Computed values

Compound & Space group & System & Functional & Remark & ⁹¹Zr Fermi contact term A$_{iso}$ [MHz] \\
\hline
monoclinic zirconium(IV) oxide & - & Sr incorporated on the Zr sublattice (Sr$_{Zr}$), charge -1, spin 1/2, about C1 symmetry, nucleus: Zr with 7 O at 2.03 to 2.44 Å, 2.04 Å from the atom with the most spin & HSE & this charge is never the stable one; the isotropic part is numerically unsure by about 3 MHz; the isotropic part lacks core polarization & 15.0 \\
hafnium zirconate & Pc, #7 & Al-Ta pair (Al$_{Hf}$–Ta$_{Hf}$), polar orthorhombic phase, Hf and Zr in alternate (001) planes, charge +1, spin 1/2, about C1 symmetry, nucleus: Zr with 7 O at 2.01 to 2.37 Å, 2.37 Å from the atom with the most spin & DD-PBE0 on HSE06 geometries & the isotropic part is numerically unsure by about 3 MHz; the isotropic part lacks core polarization & 4.04 \\
ZrSiO4 & I41/amd & interstitial H next to interstitial H, charge -1, spin 1/2, about C1 symmetry, nucleus: Zr with 8 O at 2.19 to 2.33 Å and 1 H at 2.31 Å, with the most spin & r2SCAN on HSE06 geometries & hardly checked against measurements for such a metal; this charge is never the stable one; much of the isotropic part may be the PAW potential's error; the isotropic part is numerically unsure by about 3 MHz; the orbital term is left out, and may be large; the isotropic part lacks core polarization; in a test radical the isotropic part was over 25% off the all-electron value & 110 \\